orthorhombic zinc metasilicate [Imm2], ε_biax = +2% in the (010) plane | rigid-ion Morse (force field) | elastic strain energy: 8.534 meV atom⁻¹ | average in-plane stress (σxx + σyy)/2 (tensile > 0): 7.184 GPa
MgSnSiO5 [Amm2], +2.4% uniaxial strain along [001], other dimensions held | PET-MAD-S 1.6 (machine-learned potential) | elastic strain energy: 6.243 meV atom⁻¹ | uniaxial normal stress (compression negative): 7.335 GPa
K3Mo2Cl9 [P63/mmc], +3.6% biaxial strain in the (0001) plane | MACE-MPA-0+D3(BJ) (machine-learned potential) | elastic strain energy: 7.126 meV atom⁻¹ | average in-plane stress (σxx + σyy)/2 (tensile > 0): 1.091 GPa
orthorhombic In3N2As [Imm2], ε_biax = +2% in the (001) plane | SevenNet-l3i5 (machine-learned potential) | elastic strain energy: 3.700 meV atom⁻¹ | average in-plane stress (σxx + σyy)/2 (tensile > 0): 1.481 GPa
LiIO3 [P63], +2% biaxial strain in the (0001) plane, other dimensions held | PW91 | elastic strain energy: 3.855 meV atom⁻¹ | average in-plane stress (σxx + σyy)/2 (tensile > 0): 2.295 GPa
monoclinic FePt3Ni2 [P2/m], ε_biax = +1.6% in the (001) plane | PET-OMat-S (machine-learned potential) | elastic strain energy: 4.398 meV atom⁻¹ | average in-plane stress (σxx + σyy)/2 (tensile > 0): 2.889 GPa
monoclinic ScCu3In2O6 [C2/m], ε_biax = +1.2% in the (001) plane | DFT-PBEsol | elastic strain energy: 1.974 meV atom⁻¹ | average in-plane stress (σxx + σyy)/2 (tensile > 0): 2.179 GPa
trigonal Sn2GeTe3 [P-3m1], +2% biaxial strain parallel to (0001), zero out-of-plane strain | MACE-MPA-0 (machine-learned potential) | elastic strain energy: 6.536 meV atom⁻¹ | average in-plane stress (σxx + σyy)/2 (tensile > 0): 1.647 GPa
Li5SbO5 [C2/m], -3% uniaxial strain along [001] | PET-OMat-S (machine-learned potential) | elastic strain energy: 5.711 meV atom⁻¹ | uniaxial normal stress (compression negative): -6.258 GPa
β-rhenium(IV) chloride [P2/c], uniaxially strained by -1% along [001] | PBE+D3(BJ) | elastic strain energy: 0.243 meV atom⁻¹ | uniaxial normal stress (compression negative): -0.197 GPa
monoclinic zinc metavanadate [C2/m], ε_biax = +0.8% in the (100) plane | SevenNet-0 (machine-learned potential) | elastic strain energy: 0.938 meV atom⁻¹ | average in-plane stress (σxx + σyy)/2 (tensile > 0): 1.409 GPa
rhombohedral LaSb5O12 [R-3m], ε_biax = +1% in the (0001) plane | DFT-PBEsol | elastic strain energy: 1.901 meV atom⁻¹ | average in-plane stress (σxx + σyy)/2 (tensile > 0): 2.370 GPa
wurtzite gallium(III) nitride, ε_biax = +1% in the (0001) plane | Stillinger-Weber (force field) | elastic strain energy: 2.918 meV atom⁻¹ | average in-plane stress (σxx + σyy)/2 (tensile > 0): 4.037 GPa
tetragonal ordered Mg0.5Zn0.5O [P-4m2], shear strain of +4.5% between the [100] and [001] directions | DFT-PBE | elastic strain energy: 5.503 meV atom⁻¹ | shearing stress: 3.202 GPa
CuPt-ordered InSb0.5As0.5 [R3m], ε_biax = +2.4% in the (0001) plane | DFT-PBEsol | elastic strain energy: 10.33 meV atom⁻¹ | average in-plane stress (σxx + σyy)/2 (tensile > 0): 2.124 GPa
α-iron sesquioxide [R-3c], ε_biax = +1.5% in the (0001) plane | DFT (r2SCAN) | elastic strain energy: 5.108 meV atom⁻¹ | average in-plane stress (σxx + σyy)/2 (tensile > 0): 5.654 GPa